DFT results

- CaBiO(PO₄) (P1̄), (100) face, top layer BiO₂, then O: r²SCAN tensile surface stress averaged over directions 0.3 N/m
- palladium monoselenide (PdSe) (P4₂/m), (100) face, top layer a half layer of Pd, then 2 Se: r²SCAN tensile surface stress averaged over directions 0.4 N/m